Simulation summary

Task: estimate the HSE06 result for a Pd dopant on a vanadium site (site 2 of 4) in SrV₄O₁₀ (P1̄) (1-in-8 replacement).
Answer: substitution energy E_sub 8.3 eV

Task: estimate the PBEsol result for a (100) film of Ta5Ga3 (about 10 Å thick).
Answer: WF 4.5 eV